| Compound | Symmetry | Functional | Volume [Å³/atom] |
|---|---|---|---|
| Rb2Na2Cu2SbP | Pm | DFT-PBEsol | 26.0 |